Simulation summary

r2SCAN run on V₂W₃Mo₄ [P3̄m1, #164] finished: bulk modulus B = 273 GPa
r2SCAN run on CaLaAgAu [F4̄3m, #216] finished: formation energy per atom = -0.59 eV/atom
r²SCAN+rVV10 run on NaTlInCl₃ [P2₁/m, #11] finished: E above hull = 68 meV/atom, cohesive energy per atom = 3.08 eV/atom, crystallographic density Dx = 4.57 g/cm³, ΔEf with SOC = -1.376 eV/atom
r²SCAN+rVV10 run on La₃AgN [Cmcm, #63] finished: formation energy per atom = -0.74 eV/atom
r2SCAN run on La₂Ir₃AuSi₄ [P4̄m2, #115] finished: optical reflectivity R at 450 nm = 35 %, optical reflectivity R at 550 nm = 45 %, optical reflectivity R at 633 nm = 50 %, optical reflectivity R at 650 nm = 52 %
r2SCAN run on Zr3Pd2N [Cmmm] finished: optical reflectivity R at 450 nm = 50 %, optical reflectivity R at 550 nm = 49 %, optical reflectivity R at 633 nm = 51 %, optical reflectivity R at 650 nm = 52 %
r²SCAN+rVV10 run on KPdHCl6 [P-1] finished: Cl 3p PDOS per atom integrated over occupied states = 5.3, centre of gravity of the occupied Cl 3p states with respect to the top of the valence band = -1.93 eV
r2SCAN run on Sr₃CuAu [C2/m, #12] finished: average Bader charge of Sr = 1.06 e, average Bader charge of Cu = -1.25 e, average Bader charge of Au = -1.92 e
r²SCAN+U+rVV10 run on CsTmMnCl₆ [P312, #149] (remark: 4f levels left out) finished: E above hull = 32 meV/atom, crystallographic density Dx = 3.20 g/cm³, net non-4f magnetic moment = 5 μB per formula unit
r2SCAN run on NiPtCu₆ [P4/mmm, #123] finished: Ni 3d projected DOS at the Fermi level (states/eV per Ni atom) = 0.75, Pt 5d projected DOS at the Fermi level (states/eV per Pt atom) = 0.29, Cu 3d projected DOS at the Fermi level (states/eV per Cu atom) = 0.20
r²SCAN+rVV10 run on TaHS [P3̄m1, #164] finished: D(EF) with spin-orbit interaction = 0.12 per eV per atom, cohesive energy with SOC = 5.19 eV/atom
r²SCAN+rVV10 run on In₂VTe₄ [P3̄m1, #164] finished: mean In Bader volume = 24.6 Å³, mean V Bader volume = 13.8 Å³, mean Te Bader volume = 41.9 Å³
r2SCAN run on Cs2Zn3O4 [Ibam] finished: density of states effective mass for electrons = 0.37 m₀, effective conduction band density of states (300 K) = 5.7e+18 per cm³, E_CB2 − E_CB1 = 1.73 eV, hole mass = 3.2 m₀, valence-band density-of-states effective mass = 5.1 m₀, Nv at 300 K = 2.9e+20 per cm³
r2SCAN run on La₃Mn₂N₅ [Immm, #71] finished: magnetic moment per atom = 0.00 μB/atom
HSE06 run on C₄H₁₂N₂O₁₃Si₆ [C2/c, #15] finished: theoretical lowest direct bandgap = 6.87 eV, theoretical E_gap with SO coupling = 6.81 eV
r2SCAN run on Y₂ZrAlN [P4/mmm, #123] finished: Y 4d projected DOS at the Fermi level (states/eV per Y atom) = 0.63, Zr 4d projected DOS at the Fermi level (states/eV per Zr atom) = 1.14, Al 3p projected DOS at the Fermi level (states/eV per Al atom) = 0.058, N 2p projected DOS at the Fermi level (states/eV per N atom) = 0.056
r2SCAN run on AcMg₆In₂ [P4/mmm, #123] finished: mean Ac Bader volume = 30.4 Å³, mean Mg Bader volume = 18.0 Å³, mean In Bader volume = 46.2 Å³
r²SCAN+rVV10 run on Y₆SnTe₃S₂ [C2/m, #12] finished: V/N = 26.4 Å³ per atom
r2SCAN run on Ba2In15Bi2 [R-3m] finished: average Bader charge of Ba = 1.27 e, average Bader charge of In = -0.12 e, average Bader charge of Bi = -0.33 e
r²SCAN+rVV10 run on FeVSe2 [P21/c] finished: mean Fe Bader volume = 11.9 Å³, mean V Bader volume = 10.9 Å³, mean Se Bader volume = 28.3 Å³
r2SCAN run on Mg3Au2In [Pmc21] finished: Au 5d PDOS per atom integrated over occupied states = 9.8, Au 5d-band center vs. EF (occupied states) = -5.23 eV, In 5s PDOS per atom integrated over occupied states = 1.5, In 5s-band center vs. EF (occupied states) = -5.63 eV, In 5p PDOS per atom integrated over occupied states = 2.8, In 5p-band center vs. EF (occupied states) = -3.40 eV
r2SCAN run on Rb₂MnH₅ [P4/mmm, #123] finished: energy separation to the next valence band of the same spin = 2.86 eV
r2SCAN run on SrAu₁₂ [I4/mmm, #139] finished: distance between nearest gold atoms = 2.77 Å, nearest-neighbour Sr–Au distance = 3.29 Å
r2SCAN run on BaLaCuTeSe2 [Pnma] finished: band gap Eg neglecting spin-orbit coupling (r2SCAN) = 1.06 eV
r²SCAN+rVV10 run on Cu₂MnSnTe₂Se₂ [C2, #5] finished: V/N = 26.0 Å³ per atom
r2SCAN run on Sc₅Ga₂Ge₂ [Cmce, #64] finished: V/N = 20.2 Å³ per atom
r²SCAN shifted to the HSE06 gap run on KYMo₂O₈ [P3̄m1, #164] finished: index of refraction at 589 nm for light polarized perpendicular to the c-axis = 1.82, refractive index nc at 589 nm = 1.87
r2SCAN run on Nb₄V₂Ga₃N₃ [C2/c, #15] finished: V/N = 13.3 Å³ per atom
r²SCAN+rVV10 run on Na2CaNpBr8 [P2/m] finished: formation energy per atom = -1.81 eV/atom
r2SCAN run on Zn₄AsNI₂ [I4̄, #82] finished: Zn 3d PDOS per atom integrated over occupied states = 10, centre of gravity of the occupied Zn 3d states with respect to the top of the valence band = -6.27 eV, As 4s PDOS per atom integrated over occupied states = 1.8, centre of gravity of the occupied As 4s states with respect to the top of the valence band = -10.25 eV, As 4p PDOS per atom integrated over occupied states = 4.6, centre of gravity of the occupied As 4p states with respect to the top of the valence band = -1.76 eV
r²SCAN+U run on SrFe₂(PO₄)₂ [P2₁/c, #14] finished: elastic constant C11 = 147 GPa, elastic constant C12 = 43.0 GPa, elastic constant C13 = 59.5 GPa, elastic constant C22 = 140 GPa, elastic constant C23 = 48.8 GPa, elastic constant C33 = 158 GPa
r2SCAN run on Na₆OTe₂ [P3̄m1, #164] finished: E above hull = 22 meV/atom, cohesive energy per atom = 2.72 eV/atom, crystallographic density Dx = 3.25 g/cm³, ΔEf with SOC = -1.178 eV/atom